Simulation summary

Compound, Space group, Case, Theory, "Near-Fermi-level density of states (DOS, window half-width ≈ 0.4 eV) [states/eV per atom]"
Sr₂PtCu₃Ge₄, C222, "Al-for-Ge substitution (site 3 of 3), 1 in 12", DFT (PBEsol), 0.435